Simulation summary

## Ge4Si in C2/m, neutral native silicon interstitial, 30-atom cell, Si-rich
PBE results
defect formation enthalpy ΔH_f: 3.17 eV